DFT results

- orthorhombic O7 S1 Te2 in No. 31, scheme: MBD, parts: layers: HSE06+MBD (on r2SCAN+D4's structures) exfoliation energy in HSE06+MBD 38.6 meV/Å²